formula  theory  remark  adatom adsorption energy, E_ads = E(slab+atom) − E(slab) − E(atom) [eV]
a single Ru adatom on one layer of pseudomorphic Nb on Mo(110)  DFT (PBEsol)  the same calculation in r2SCAN+rVV10 missed its lab check on metal adatoms; the added element's arrangement is assumed  -7.101
Cu self-adatom on Cu(111) with 25 at.% W in the outermost layer  DFT (PBEsol)  the same calculation in r2SCAN+rVV10 missed its lab check on metal adatoms; the added element's arrangement is assumed  -3.261
Cu monomer on a monolayer of Ni strained pseudomorphically to Ru(0001)  r2SCAN+rVV10  this method missed its lab check on metal adatoms; the program warned about an electronic state; the added element's arrangement is assumed  -3.360
single W adatom on diamond(111), with one H on each top C atom  DFT (PBEsol)  the same calculation in r2SCAN+rVV10 missed its lab check on metal adatoms; a lower site between the capping atoms may have been missed  -0.328
isolated Au adatom on H-terminated Si(100)-(2×1) (one H per dimer atom)  HSE06+D3(BJ)//r2SCAN+rVV10  the same calculation in r2SCAN+rVV10 missed its lab check on metal adatoms  -2.074
lone W ad-atom on Rh(111)  DFT (PBEsol)  the same calculation in r2SCAN+rVV10 missed its lab check on metal adatoms  -7.266
lone oxygen adatom on monolayer WSe2  r2SCAN+rVV10  not checked against measurements  -3.160
a single Cu adatom on W(110) with Ge in a quarter of its top layer  r2SCAN+rVV10  this method missed its lab check on metal adatoms; the added element's arrangement is assumed  -3.626
lone O ad-atom on Ni(111)  r2SCAN+rVV10  not checked against measurements  -5.539
isolated Ru adatom on 2 ML of pseudomorphic Nb on Ta(110)  RPBE  the same calculation in r2SCAN+rVV10 missed its lab check on metal adatoms; the added element's arrangement is assumed  -5.786
a single Ru adatom on Ti(0001) under 3% of biaxial tension  RPBE  the same calculation in r2SCAN+rVV10 missed its lab check on metal adatoms  -6.331
single Au adatom on clean α-Al2O3(0001)  HSE06+D3(BJ)//r2SCAN+rVV10  the same calculation in r2SCAN+rVV10 missed its lab check on metal adatoms  -0.961
lone N ad-atom on Ag(111)  r2SCAN+rVV10  not checked against measurements  -1.705
a single Zr adatom on Zr(0001)  r2SCAN+rVV10  this method missed its lab check on metal adatoms; the slab's magnetism may be an artefact  -4.807
a single Co adatom on Nb(110)  RPBE  the same calculation in r2SCAN+rVV10 missed its lab check on metal adatoms; functionals disagree on its spin  -3.893
a single Mo adatom on Al(111)  DFT (PBEsol)  the same calculation in r2SCAN+rVV10 missed its lab check on metal adatoms; functionals disagree on its spin  -3.653
single copper adatom on Co(0001) whose surface layer is a quarter In  r2SCAN+rVV10  this method missed its lab check on metal adatoms; the added element's arrangement is assumed  -3.396
a single Ru adatom on one layer of pseudomorphic Ru on Ir(111)  RPBE  the same calculation in r2SCAN+rVV10 missed its lab check on metal adatoms; the added element's arrangement is assumed  -5.158
a single Ta adatom on bare θ-TaN(0001), ending in Ta  rev-vdW-DF2  the same calculation in r2SCAN+rVV10 missed its lab check on metal adatoms  -6.812
Ru/β-Si3N4(0001) (single adatom, clean surface)  rev-vdW-DF2  the same calculation in r2SCAN+rVV10 missed its lab check on metal adatoms; the surface is metastable, as it has a lower form  -5.574